Relaxed structures from a DFT study of N on C's site at the C core of the 90° Shockley partial in SiC (F-43m)

They can include metastable forms and reference structures, such as a clean host or a free molecule. Learned potentials proposed many of the starting structures, and made any amorphous part.

The defect in the dipole's cell (C287NSi288, net moment 1 μB), relaxed in r2SCAN:
576
Lattice="15.0888 -15.1411 0.0158 16.9147 15.1411 -0.0209 0 0 12.3218" pbc="T T T"
C 15.714 -12.928 0.02
Si 17.462 -12.287 0.018
C 12.052 -10.425 0.02
C 17.395 -10.4 0.011
Si 13.835 -9.784 0.016
C 8.443 -7.889 0.022
C 13.82 -7.888 0.01
Si 15.605 -7.257 0.006
Si 10.241 -7.245 0.008
Si 22.675 -4.808 0.008
Si 6.602 -4.698 0.015
C 22.697 -2.948 0.003
C 27.831 -2.877 0.026
C 6.527 -2.806 0.01
Si 2.88 -2.196 0.018
C 2.625 -0.309 0.04
C 14.289 -0.312 -0.003
Si 27.555 0.243 0.019
Si 0.822 0.321 0.015
Si 6.055 0.361 0.02
C 27.26 2.132 0.038
Si 23.544 2.747 0.049
Si 29.044 2.817 0.013
Si 12.823 2.904 -0.006
C 18.152 4.733 -0.005
C 23.55 4.675 0.025
C 12.866 4.771 0
Si 25.353 5.321 0.012
Si 14.628 5.384 -0.003
Si 19.95 5.352 0
C 9.34 7.249 -0.011
C 14.635 7.263 0.002
C 19.967 7.251 0.001
Si 11.102 7.867 0.013
Si 16.4 7.891 -0.001
Si 21.756 7.885 0.008
C 11.076 9.736 0.036
C 16.364 9.778 -0.001
C 21.732 9.787 0
Si 12.819 10.381 0.011
Si 18.13 10.409 -0.003
C 18.035 12.298 -0.007
Si 14.473 12.921 -0.005
Si 24.437 -2.343 0.104
Si 10.913 0.504 0.135
C 24.541 -0.525 0.297
Si 8.814 0.507 1.167
C 9.409 -2.734 1.45
C 20.034 -10.365 1.53
C 16.489 -7.886 1.546
C 21.78 -7.876 1.532
Si 18.258 -7.253 1.541
Si 23.551 -7.281 1.542
C 12.963 -5.354 1.547
C 18.284 -5.372 1.538
C 23.548 -5.427 1.546
Si 20.057 -4.759 1.537
Si 9.367 -4.663 1.51
Si 14.768 -4.73 1.544
C 20.131 -2.876 1.53
C 14.873 -2.837 1.543
Si 21.902 -2.282 1.538
Si 11.336 -2.151 1.524
Si 16.69 -2.204 1.531
N 26.999 -0.476 1.544
C 22.117 -0.39 1.488
C 16.929 -0.318 1.517
Si 18.755 0.308 1.486
Si 30.205 0.31 1.537
C 3.265 2.229 1.54
C 13.646 2.224 1.535
C 18.958 2.197 1.518
C 8.45 2.322 1.465
Si 20.794 2.799 1.522
Si 4.987 2.905 1.519
Si 15.423 2.853 1.533
Si 10.201 2.951 1.521
C 15.494 4.741 1.536
C 20.846 4.706 1.536
C 10.22 4.801 1.533
Si 6.7 5.406 1.505
Si 11.988 5.39 1.538
Si 17.274 5.37 1.535
C 22.668 7.248 1.55
C 11.987 7.256 1.548
C 17.29 7.261 1.539
Si 13.747 7.884 1.542
Si 19.072 7.891 1.54
C 13.713 9.763 1.546
C 19.042 9.787 1.539
Si 15.465 10.402 1.54
Si 20.823 10.429 1.539
C 15.376 12.287 1.535
Si 17.118 12.931 1.533
C 16.91 14.821 1.531
C 13.064 -12.938 1.563
Si 14.823 -12.296 1.561
C 14.741 -10.408 1.555
Si 11.132 -9.811 1.561
Si 16.508 -9.773 1.551
C 11.13 -7.892 1.552
Si 12.928 -7.256 1.551
Si 7.545 -7.236 1.562
C 7.55 -5.301 1.551
Si 25.295 -4.787 1.606
C 3.829 -2.814 1.562
Si 26.987 -2.249 1.582
Si 5.614 -2.146 1.573
C 5.343 -0.258 1.617
C 11.754 -0.298 1.585
Si 3.489 0.343 1.571
Si 13.496 0.331 1.552
C 24.39 2.093 1.643
Si 26.276 2.709 1.572
C 26.247 4.653 1.551
Si 22.655 5.323 1.564
C 25.268 -2.903 1.673
Si 23.89 0.231 1.819
C 9.092 -0.276 2.892
Si 8.601 -2.104 3.022
Si 21.318 0.268 3.013
Si 27.575 0.257 3.04
Si 7.581 2.95 3.014
C 7.582 4.805 3.04
C 15.722 -12.927 3.102
Si 17.471 -12.286 3.1
C 12.058 -10.422 3.099
C 17.398 -10.402 3.09
Si 13.839 -9.781 3.094
Si 19.152 -9.76 3.081
C 8.443 -7.889 3.1
C 13.824 -7.887 3.089
C 19.132 -7.888 3.08
Si 15.607 -7.256 3.085
Si 20.896 -7.272 3.074
Si 10.236 -7.234 3.088
C 15.641 -5.366 3.082
C 20.902 -5.415 3.076
C 10.256 -5.305 3.073
Si 22.668 -4.841 3.08
Si 12.078 -4.705 3.087
Si 17.426 -4.736 3.078
Si 6.653 -4.64 3.097
C 22.675 -3.017 3.072
C 27.859 -2.885 3.108
C 12.161 -2.805 3.094
C 17.525 -2.848 3.074
C 6.648 -2.671 3.096
Si 2.873 -2.199 3.096
Si 14.019 -2.19 3.085
Si 19.314 -2.225 3.068
C 2.636 -0.307 3.096
C 14.29 -0.306 3.105
C 19.527 -0.337 3.051
C 29.391 -0.327 3.087
Si 0.839 0.322 3.088
Si 10.863 0.349 3.088
Si 16.097 0.325 3.076
C 27.274 2.143 3.078
C 11.015 2.24 3.055
C 16.282 2.214 3.07
C 21.655 2.154 3.086
C 5.826 2.352 3.071
Si 18.084 2.842 3.064
Si 29.053 2.823 3.078
Si 12.788 2.86 3.07
C 12.845 4.742 3.076
C 18.157 4.736 3.072
C 23.547 4.673 3.124
Si 25.354 5.321 3.092
Si 9.344 5.406 3.068
Si 14.617 5.369 3.076
Si 19.956 5.357 3.076
C 9.34 7.261 3.074
C 14.628 7.252 3.08
C 19.977 7.264 3.079
Si 11.105 7.866 3.089
Si 16.396 7.886 3.079
Si 21.772 7.903 3.085
C 11.089 9.727 3.111
C 16.361 9.773 3.08
C 21.763 9.827 3.079
Si 12.831 10.376 3.092
Si 18.127 10.407 3.079
C 18.032 12.296 3.075
Si 14.491 12.922 3.081
Si 24.353 -2.329 3.244
Si 6.018 0.501 3.219
Si 23.536 2.747 3.174
C 23.847 -0.51 3.701
Si 8.109 0.511 4.252
C 22.302 -0.501 4.384
C 8.44 2.322 4.549
C 13.056 -12.934 4.647
Si 14.821 -12.296 4.643
C 14.741 -10.407 4.636
C 20.032 -10.363 4.631
Si 11.153 -9.783 4.637
Si 16.508 -9.773 4.631
C 11.14 -7.876 4.628
C 16.489 -7.886 4.626
C 21.779 -7.878 4.616
Si 18.259 -7.254 4.62
Si 23.547 -7.279 4.63
Si 7.544 -7.236 4.64
Si 12.935 -7.249 4.628
C 12.969 -5.353 4.622
C 18.285 -5.375 4.618
C 23.544 -5.425 4.633
C 7.55 -5.304 4.636
Si 20.058 -4.766 4.614
Si 9.364 -4.665 4.625
Si 14.771 -4.729 4.621
C 20.132 -2.892 4.608
C 3.811 -2.833 4.631
C 14.878 -2.84 4.619
C 9.402 -2.736 4.62
Si 21.904 -2.328 4.594
Si 26.968 -2.271 4.638
Si 11.293 -2.153 4.649
Si 16.689 -2.203 4.613
Si 5.579 -2.147 4.633
C 26.767 -0.381 4.553
C 16.925 -0.317 4.613
Si 13.432 0.343 4.641
Si 18.725 0.316 4.592
Si 30.215 0.315 4.623
C 3.258 2.228 4.63
C 13.633 2.226 4.614
C 18.943 2.206 4.607
Si 20.771 2.821 4.609
Si 26.352 2.798 4.643
Si 4.982 2.91 4.623
Si 10.195 2.905 4.594
Si 15.42 2.851 4.609
C 15.491 4.739 4.615
C 20.838 4.721 4.621
C 26.285 4.704 4.626
C 10.216 4.772 4.602
Si 22.647 5.337 4.644
Si 6.7 5.402 4.591
Si 11.982 5.379 4.617
Si 17.273 5.367 4.614
C 11.985 7.248 4.626
C 17.288 7.258 4.618
C 22.664 7.256 4.63
Si 13.747 7.875 4.622
Si 19.07 7.886 4.62
C 13.717 9.75 4.626
C 19.038 9.78 4.618
Si 15.467 10.397 4.622
Si 20.817 10.42 4.618
C 15.383 12.284 4.621
Si 17.124 12.931 4.619
C 16.93 14.825 4.617
Si 25.299 -4.816 4.67
C 25.279 -2.964 4.717
C 5.169 -0.284 4.687
C 11.572 -0.268 4.691
Si 3.427 0.334 4.657
C 24.566 2.138 4.727
Si 25.005 0.259 4.922
C 7.829 -0.285 5.961
Si 21.496 0.262 6.019
Si 19.328 -2.22 6.139
Si 8.321 -2.139 6.095
C 19.618 -0.337 6.085
Si 16.084 0.326 6.144
Si 27.575 0.261 6.107
C 21.686 2.159 6.122
C 5.877 2.256 6.148
C 11.071 2.349 6.149
Si 18.075 2.845 6.146
Si 7.59 2.935 6.101
C 7.58 4.791 6.125
Si 9.345 5.389 6.142
C 9.34 7.244 6.149
C 15.718 -12.926 6.187
Si 17.465 -12.284 6.182
C 12.057 -10.416 6.18
C 17.398 -10.397 6.172
Si 13.839 -9.778 6.177
Si 19.15 -9.742 6.163
C 8.444 -7.886 6.18
C 13.823 -7.883 6.17
C 19.137 -7.869 6.161
Si 15.607 -7.254 6.167
Si 20.906 -7.254 6.156
Si 10.241 -7.243 6.168
C 15.641 -5.363 6.163
C 20.925 -5.381 6.158
C 10.271 -5.33 6.153
Si 22.697 -4.787 6.171
Si 6.602 -4.697 6.176
Si 12.088 -4.716 6.162
Si 17.428 -4.734 6.158
C 22.75 -2.902 6.166
C 27.848 -2.913 6.176
C 6.527 -2.806 6.171
C 12.191 -2.823 6.159
C 17.531 -2.845 6.152
Si 2.882 -2.197 6.183
Si 14.027 -2.196 6.158
C 2.631 -0.309 6.209
C 14.287 -0.311 6.159
C 29.373 -0.338 6.154
Si 0.833 0.322 6.191
Si 6.056 0.36 6.182
C 16.273 2.215 6.151
C 27.275 2.154 6.179
Si 23.544 2.756 6.21
Si 29.052 2.829 6.171
Si 12.823 2.904 6.154
C 18.151 4.736 6.156
C 23.549 4.681 6.183
C 12.865 4.771 6.158
Si 25.353 5.326 6.168
Si 14.628 5.383 6.158
Si 19.948 5.355 6.16
C 14.634 7.261 6.163
C 19.966 7.253 6.162
Si 11.103 7.857 6.17
Si 16.4 7.89 6.161
Si 21.756 7.886 6.168
C 11.08 9.719 6.195
C 16.365 9.775 6.163
C 21.732 9.788 6.161
Si 12.827 10.359 6.166
Si 18.13 10.408 6.161
C 18.038 12.296 6.161
Si 14.476 12.909 6.159
Si 24.521 -2.323 6.309
Si 10.913 0.503 6.295
C 25.053 -0.502 6.737
Si 8.815 0.506 7.327
C 26.583 -0.493 7.498
C 9.41 -2.734 7.611
C 22.146 -0.382 7.609
Si 18.751 0.312 7.645
C 8.45 2.32 7.626
C 13.056 -12.937 7.726
Si 14.819 -12.296 7.724
C 14.74 -10.407 7.717
C 20.032 -10.368 7.692
Si 11.132 -9.807 7.72
Si 16.507 -9.772 7.712
C 11.129 -7.889 7.712
C 16.49 -7.885 7.706
C 21.775 -7.883 7.693
Si 12.928 -7.255 7.711
Si 18.26 -7.252 7.702
Si 23.545 -7.295 7.702
Si 7.546 -7.235 7.723
C 12.963 -5.353 7.708
C 18.287 -5.37 7.698
C 23.539 -5.449 7.707
C 7.551 -5.301 7.712
Si 20.061 -4.755 7.696
Si 9.367 -4.663 7.672
Si 14.768 -4.729 7.704
C 20.14 -2.871 7.685
C 3.83 -2.816 7.725
C 14.873 -2.836 7.703
Si 21.913 -2.273 7.69
Si 26.959 -2.328 7.719
Si 11.335 -2.151 7.686
Si 16.689 -2.203 7.691
Si 5.615 -2.146 7.735
C 11.753 -0.298 7.747
C 16.927 -0.317 7.677
Si 3.492 0.342 7.737
Si 13.496 0.332 7.714
Si 30.175 0.311 7.7
C 3.266 2.228 7.703
C 13.645 2.224 7.696
C 18.956 2.2 7.678
Si 26.268 2.72 7.719
Si 20.791 2.804 7.681
Si 4.986 2.904 7.681
Si 10.201 2.949 7.682
Si 15.422 2.854 7.695
C 15.493 4.742 7.698
C 20.845 4.709 7.697
C 26.245 4.66 7.706
C 10.22 4.797 7.694
Si 22.653 5.328 7.722
Si 6.698 5.402 7.666
Si 11.988 5.385 7.699
Si 17.273 5.37 7.697
C 11.987 7.248 7.709
C 17.29 7.261 7.702
C 22.667 7.251 7.71
Si 13.745 7.879 7.706
Si 19.071 7.89 7.702
C 13.711 9.756 7.712
C 19.043 9.786 7.702
Si 15.462 10.397 7.704
Si 20.823 10.429 7.701
C 15.37 12.282 7.701
Si 17.112 12.93 7.698
C 16.892 14.821 7.699
Si 25.288 -4.841 7.771
C 5.346 -0.258 7.781
C 24.378 2.106 7.798
C 25.259 -3 7.851
Si 23.895 0.231 7.972
C 9.092 -0.277 9.054
Si 21.329 0.264 9.15
Si 19.15 -9.762 9.242
C 13.821 -7.889 9.25
C 19.129 -7.89 9.241
Si 15.605 -7.258 9.246
Si 20.892 -7.277 9.235
Si 10.236 -7.234 9.249
C 15.641 -5.367 9.242
C 20.896 -5.42 9.236
C 10.256 -5.305 9.234
Si 22.662 -4.851 9.237
Si 12.079 -4.705 9.248
Si 17.425 -4.736 9.237
C 22.665 -3.027 9.224
C 17.525 -2.849 9.231
Si 14.019 -2.19 9.246
Si 19.314 -2.225 9.223
Si 8.601 -2.105 9.184
C 19.535 -0.336 9.201
C 29.273 -0.336 9.202
Si 0.829 0.322 9.247
Si 10.863 0.348 9.25
Si 16.098 0.325 9.238
Si 27.397 0.261 9.176
C 11.015 2.24 9.217
C 16.282 2.214 9.231
C 21.654 2.153 9.241
C 27.242 2.157 9.242
C 5.826 2.351 9.232
Si 18.084 2.841 9.226
Si 29.034 2.816 9.237
Si 7.58 2.947 9.175
Si 12.788 2.859 9.232
C 12.845 4.741 9.239
C 18.158 4.736 9.234
C 7.581 4.801 9.2
Si 9.343 5.4 9.229
Si 14.616 5.369 9.239
Si 19.956 5.356 9.239
C 9.337 7.252 9.235
C 14.626 7.253 9.245
C 19.977 7.262 9.241
Si 16.395 7.885 9.242
Si 21.772 7.902 9.247
C 16.359 9.773 9.243
C 21.764 9.826 9.241
Si 18.125 10.406 9.241
C 18.028 12.295 9.236
Si 14.459 12.918 9.234
C 15.718 -12.928 9.263
Si 17.468 -12.287 9.261
C 12.05 -10.426 9.258
C 17.396 -10.404 9.252
Si 13.834 -9.785 9.255
C 8.443 -7.89 9.262
Si 6.654 -4.641 9.258
C 27.836 -2.893 9.276
C 12.161 -2.805 9.255
C 6.649 -2.672 9.257
Si 2.871 -2.199 9.258
C 2.63 -0.308 9.258
C 14.291 -0.305 9.267
Si 23.526 2.761 9.325
C 23.544 4.682 9.282
Si 25.353 5.321 9.253
Si 11.105 7.85 9.255
C 11.086 9.701 9.279
Si 12.82 10.366 9.257
Si 24.345 -2.351 9.385
Si 6.02 0.501 9.382
C 23.831 -0.516 9.77
Si 8.11 0.511 10.414
C 22.294 -0.516 10.521
Si 21.891 -2.342 10.746
C 8.441 2.322 10.71
C 13.039 -12.939 10.799
Si 14.81 -12.302 10.801
C 14.734 -10.412 10.796
C 20.03 -10.365 10.791
Si 11.149 -9.788 10.799
Si 16.503 -9.777 10.792
C 11.139 -7.879 10.789
C 16.485 -7.89 10.787
C 21.774 -7.883 10.776
Si 12.933 -7.252 10.789
Si 18.255 -7.258 10.781
Si 23.543 -7.286 10.789
Si 7.545 -7.238 10.802
C 12.968 -5.354 10.783
C 18.279 -5.379 10.778
C 23.534 -5.434 10.792
C 7.55 -5.306 10.798
Si 20.051 -4.772 10.774
Si 25.289 -4.825 10.827
Si 9.364 -4.666 10.786
Si 14.771 -4.731 10.782
C 20.12 -2.897 10.764
C 3.811 -2.834 10.791
C 14.879 -2.841 10.779
C 9.402 -2.736 10.781
Si 26.933 -2.265 10.808
Si 11.293 -2.153 10.81
Si 16.691 -2.205 10.773
Si 5.579 -2.147 10.794
C 26.705 -0.374 10.789
C 5.169 -0.284 10.847
C 16.932 -0.319 10.772
Si 3.425 0.334 10.815
Si 13.432 0.343 10.803
Si 18.735 0.313 10.75
Si 30.157 0.31 10.756
C 3.258 2.227 10.79
C 13.634 2.225 10.776
C 18.946 2.203 10.768
Si 20.774 2.814 10.77
Si 26.335 2.792 10.811
Si 4.981 2.908 10.784
Si 10.195 2.905 10.756
Si 15.421 2.85 10.771
C 15.491 4.739 10.777
C 20.839 4.716 10.783
C 26.281 4.699 10.793
C 10.216 4.772 10.765
Si 22.647 5.336 10.806
Si 6.699 5.399 10.751
Si 11.982 5.378 10.782
Si 17.274 5.366 10.775
C 11.984 7.245 10.794
C 17.289 7.257 10.78
C 22.665 7.255 10.792
Si 13.744 7.879 10.787
Si 19.07 7.885 10.781
C 13.71 9.758 10.794
C 19.038 9.779 10.779
Si 15.461 10.401 10.783
Si 20.817 10.419 10.779
C 15.369 12.29 10.776
Si 17.112 12.932 10.774
C 16.895 14.824 10.76
C 25.252 -2.976 10.87
C 11.573 -0.268 10.853
C 24.545 2.149 10.87
Si 24.902 0.267 11.015
C 7.829 -0.285 12.123
C 19.624 -0.342 12.247
Si 21.509 0.249 12.189
Si 19.147 -9.746 12.324
C 19.131 -7.876 12.322
Si 20.899 -7.263 12.317
C 15.639 -5.366 12.324
C 20.909 -5.397 12.319
C 10.271 -5.332 12.314
Si 12.088 -4.717 12.323
Si 17.426 -4.736 12.319
C 12.192 -2.824 12.32
C 17.529 -2.847 12.314
Si 14.029 -2.197 12.319
Si 19.327 -2.224 12.3
Si 8.321 -2.139 12.256
C 29.369 -0.33 12.31
Si 16.088 0.324 12.304
C 21.691 2.149 12.286
C 16.275 2.213 12.312
C 5.877 2.256 12.308
C 11.071 2.35 12.311
Si 18.078 2.842 12.307
Si 7.59 2.936 12.262
C 7.58 4.793 12.286
Si 9.345 5.393 12.304
